Compound & Space group & Case & Method & Result \\
\hline
ScRuZn5 & P4/mmm & +2.4% biaxial strain in the (001) plane & DFT-PBEsol & theoretical energy band gap 0.00 eV \\
SiH2Br2 & C2/c & - & r²SCAN+D3(BJ) & ρ 2.832 g/cm^3; mean nearest-neighbour distance 1.769 Å; a 13.36 Å; lattice constant b 4.537 Å; cell length c 15.69 Å; β (conventional cell) 110.5 degrees \\
NiPd2CuSn4 & C2/m & -1.2% uniaxial strain along [001] & DFT-PBEsol & theoretical energy band gap 0.00 eV \\
ZrCoSi & Pnma & - & optPBE-vdW & DOS near EF (about ±0.4 eV) 0.744 states/eV per atom \\